Computed values

We ran r2SCAN+rVV10 on RuAl(110) in contact with Al₂O₃(011̄2) (corundum type) and found that its spacing is 2.04 Å.

When ZrO₂(111) (Fm3̄m)/MgTe₂O₅(010) (Pbcn) is calculated with r2SCAN+rVV10, the work of separation is 1.24 J/m², the shortest distance across is 2.00 Å and the interface dipole is 0.218 eV.

When 1L-MoₓW₁₋ₓS₂ (x = 0.25)/1L-MoTe₂ is calculated with HSE06 with r2SCAN's spin-orbit shift, the calculated lower sheet's gap is 1.37 eV and the calculated upper sheet's gap is 2.05 eV.

When NaYS₂(101̄4) (R3̄m) on BAs(110) (F4̄3m), lattice match 3 is calculated with r2SCAN+rVV10 with HSE06 band edges, the valence offset (film less substrate) is -1.16 eV and the conduction offset (film less substrate) is 0.269 eV.

When Fm-3m TmN(100) on Pmc21 AlGaN2(100) [wurtzite (11-20)] is calculated with r2SCAN+rVV10, the work of separation is 1.20 J/m², the shortest distance across is 2.00 Å and the interface dipole is -1.07 eV.

When chalcopyrite ZnSiAs2 in I-42d is calculated with r2SCAN+rVV10, the shear modulus is 49 GPa and the Young's modulus is 121 GPa.

We ran r2SCAN+rVV10 with HSE06 band edges on 1L-WSi₂N₄/1L-ZrS₃ and found that its electron barrier from the lower sheet into the upper is 1.63 eV.

We ran r2SCAN+rVV10 on Si₂CN₄(100) (Aea2)/CaCl₂(010) (Pnnm) and found that its work of separation is 0.619 J/m², its shortest distance across is 2.15 Å and its interface dipole is 0.177 eV.

When FeSi(100) (P2₁3) on Cu₂ZnSiTe₄(001) (I4̄2m) is calculated with r2SCAN+rVV10 with HSE06 band edges, the valence offset (film less substrate) is -0.0859 eV and the conduction offset (film less substrate) is 0.491 eV.

When tetragonal Ba₂HfTiO₆ in P4mm, #99 is calculated with r²SCAN, the volume is 13.8 Å³ per atom.

When P21/m Ta2Se3(10-1) on Pmc21 AlInN2(010) [wurtzite (10-10)] is calculated with r2SCAN+rVV10, the shortest distance across is 1.85 Å and the interface dipole is 0.00848 eV.

We ran r²SCAN on TaV2C in Cmcm and found that its energy given off on taking up solid Mg is 0.00 eV per Mg atom and its mass that the first step takes up as Mg is 0.0 %.